Computed values

cubic Ni4N by DFT-r2SCAN -> density 8.16 g/cm³, states at Fermi level 1.30 per eV per atom
tetragonal Rb2LaNb2O7Cl in No. 123 by DFT-HSE06 -> calculated least direct gap 2.97 eV
trigonal LiV2F6 in No. 163 by r2SCAN+U -> volume 11.0 Å³ per atom
trigonal LiYZnO3 in No. 156 by DFT-HSE06 -> calculated band gap 3.96 eV
LiLa2FeO6 in I4/m by DFT-PBE -> net magnetic moment 0.00 μB per atom
hexagonal TaV3B8 in No. 191 by DFT-r2SCAN -> volume 8.1 Å³ per atom
cubic VNiSb in No. 216 by DFT-r2SCAN -> volume 16.8 Å³ per atom
orthorhombic CdCO3 in No. 62 by DFT-r2SCAN -> density 5.30 g/cm³, energy above competing phases 90 meV/atom, cohesive energy 4.86 eV/atom [observed: CdCO3 (hexagonal, R-3c): density = 5.026 g/cm³]
rhombohedral NaP2N3F2 in No. 146 by DFT-HSE06 -> volume 15.4 Å³ per atom
monoclinic Cs2SnS2 in No. 12 by DFT-r2SCAN -> calculated band gap 2.11 eV
orthorhombic Zr2ICl5 in No. 38 by r2SCAN+rVV10 -> calculated band gap 0.35 eV
hexagonal La5Sb3As in No. 193, ion: La, by: vacancy by the learned potential PET-OMat (on structures that it relaxed and DFT didn't) -> migration barrier for La by vacancies, by a learned potential 1.09 eV, migration barrier for La by vacancies in all three directions, by a learned potential 1.87 eV
orthorhombic Cs2GeP2 in No. 72 by DD-RSH-CAM with spin-orbit coupling -> calculated band gap 2.46 eV
tetragonal U2RuGa8 in No. 123 by DFT-r2SCAN -> bulk modulus 100 GPa
tetragonal AgBiCr2O8 in No. 82 by DFT-r2SCAN -> calculated band gap 1.56 eV
rhombohedral Ba2AuO2Br in No. 166 by r2SCAN+rVV10 -> net magnetic moment 0.00 μB per atom